Calculated properties

Ni3Te2Se4 [C2/m] | SOGGA (remark: doubtful: it includes the strain energy of another functional's geometry) | enthalpy of formation: -0.30 eV atom⁻¹
FeCo4 [I4/m] | DFT-r2SCAN | electronic density of states near the Fermi level (within about 0.2 eV): 0.739 states/eV per atom | near-EF spin polarization: -63.66 % | largest local magnetic moment (spin contribution): 3.002 μB